Calculated properties

formula; symmetry; functional; result
AgTcH2Cl8; P-1; r2SCAN+rVV10; "NN H–Cl separation 1.39 Å; NN Tc–Cl separation 2.33 Å; NN Ag–Cl separation 2.48 Å"
C14H15ClN2OPd; P-1; r2SCAN+rVV10; "NN H–O separation 0.99 Å; NN H–C separation 1.08 Å; NN N–C separation 1.30 Å; smallest carbon–carbon separation d_min 1.38 Å; NN Pd–C separation 1.98 Å; NN H–Cl separation 2.12 Å"
rubicline (RbAlSi3O8); -; r2SCAN; "NN Si–O separation 1.59 Å; NN Al–O separation 1.74 Å; NN Rb–O separation 2.97 Å"
Cs2MgCrS4; Fddd; r2SCAN+rVV10; "NN Cr–S separation 2.19 Å; NN Mg–S separation 2.41 Å; NN Cs–S separation 3.55 Å"
Ti3Pd2Pt; P4/mmm; r2SCAN; "NN Ti–Pd separation 2.77 Å; NN Ti–Pt separation 2.77 Å"
YMgRhIn3; Pmma; r2SCAN; "NN Mg–Rh separation 2.58 Å; NN Rh–In separation 2.78 Å; NN Y–Rh separation 2.88 Å"
KMgAsTe3; P21/m; r2SCAN+rVV10; "NN As–Te separation 2.63 Å; NN Mg–Te separation 2.78 Å; NN K–Te separation 3.56 Å"
CaMg2CrN4; Pmn21; r2SCAN; "NN Cr–N separation 1.72 Å; NN Mg–N separation 2.06 Å; NN Ca–N separation 2.31 Å"
CaRh6Sb4; P-6m2; r2SCAN; "NN Rh–Sb separation 2.58 Å; NN Ca–Sb separation 3.19 Å"
Sc2Ir4GaAl; P4/mmm; r2SCAN; "NN Ir–Al separation 2.68 Å; NN Sc–Ir separation 2.68 Å; NN Ir–Ga separation 2.70 Å"
Sr2CdCl6; P21/c; r2SCAN+rVV10; "NN Cd–Cl separation 2.56 Å; NN Sr–Cl separation 2.91 Å"
Tl3VBr6; P21/c; r2SCAN+U+rVV10; "NN V–Br separation 2.55 Å; NN Tl–Br separation 3.19 Å"
La3RuSi2; Pnma; r2SCAN; "NN Ru–Si separation 2.52 Å; NN La–Ru separation 2.72 Å; NN La–Si separation 2.98 Å"
Ba2Cu2SbO6; C2/m; r2SCAN; "NN Cu–O separation 1.89 Å; NN Sb–O separation 1.99 Å; NN Ba–O separation 2.71 Å"
V3MnRu2; P4/mmm; r2SCAN; "NN V–Mn separation 2.56 Å; NN V–Ru separation 2.59 Å"
Cs4BrCl3; Pm-3m; r2SCAN+rVV10; "NN Cs–Br separation 3.50 Å; NN Cs–Cl separation 3.50 Å"
Sc5Ga2Ge; I4/mcm; r2SCAN; "smallest gallium–gallium separation d_min 2.65 Å; NN Sc–Ga separation 2.81 Å; NN Sc–Ge separation 2.98 Å"
MgFeV(P2O7)2; P1; r2SCAN+U; "NN P–O separation 1.50 Å; NN Fe–O separation 1.91 Å; NN V–O separation 1.91 Å; NN Mg–O separation 2.01 Å"
LiCd2InS4; Cm; r2SCAN; "NN Li–S separation 2.41 Å; NN In–S separation 2.43 Å; NN Cd–S separation 2.49 Å"
Y5GaTe5; C2/m; r2SCAN+rVV10; "NN Y–Ga separation 2.90 Å; NN Y–Te separation 3.01 Å"
SrMg5Ni2; Immm; r2SCAN; "NN Mg–Ni separation 2.53 Å; NN Sr–Ni separation 3.34 Å"
K4Y3BiSe8; R-3m; r2SCAN+rVV10; "NN Y–Se separation 2.88 Å; NN Bi–Se separation 2.94 Å; NN K–Se separation 3.24 Å"
LiCe2PuS5; Cmc21; r2SCAN; "NN Li–S separation 2.34 Å; NN Pu–S separation 2.67 Å; NN Ce–S separation 2.89 Å"
Ti8C3N4; C2/m; r2SCAN; "NN Ti–N separation 2.07 Å; NN Ti–C separation 2.12 Å"
NiTi2S4; Fd-3m; r2SCAN; "NN Ni–S separation 2.17 Å; NN Ti–S separation 2.44 Å"
Ce2CuMnS5; Cmc21; r2SCAN; "NN Cu–S separation 2.25 Å; NN Mn–S separation 2.48 Å; NN Ce–S separation 2.85 Å"
BiHgOS; C2; r2SCAN; "NN Bi–O separation 2.24 Å; NN Hg–S separation 2.40 Å"
Na2BiPaO6; R3; r2SCAN; "NN Bi–O separation 2.09 Å; NN Pa–O separation 2.15 Å; NN Na–O separation 2.37 Å"
ZrFe4In; F-43m; r2SCAN; "smallest iron–iron separation d_min 2.47 Å; NN Zr–Fe separation 2.93 Å; NN Fe–In separation 2.94 Å"
Y2MgHfO6; P21/c; r2SCAN; "NN Hf–O separation 2.06 Å; NN Mg–O separation 2.08 Å; NN Y–O separation 2.23 Å"
Ca4Mg3; R-3; r2SCAN; "NN Ca–Mg separation 3.43 Å; smallest calcium–calcium separation d_min 3.50 Å"
K2SiSeS2; C2/m; r2SCAN+rVV10; "NN Si–S separation 2.07 Å; NN Si–Se separation 2.22 Å; NN K–S separation 3.12 Å"